Computed values

At the r2SCAN ΔSCF on r2SCAN+rVV10 geometries level, a Cl atom (bonded to Mo; one of 2 alike) of intact adsorbed MoO2Cl2 on (111) facet of MgO, hydroxylated to 13.1 bridging OH per nm² (at a coverage of 1.09/nm²) (remark: not checked against measurements; a bond of the surface opens) shows an initial-state term of ΔEB(Cl 2p3/2) relative to Cl attached to Mo in MoO2Cl2 gas of -3.66 eV.